[PBE] Zn3MgCd8Pt2Pd2 (Fmm2): mean distance from Mg to its 12 nearest neighbours = 2.959 Å
[PBE] AgMg (C2/m): mean distance from Mg to its 12 nearest neighbours = 3.033 Å, mean distance from Ag to its 12 nearest neighbours = 3.008 Å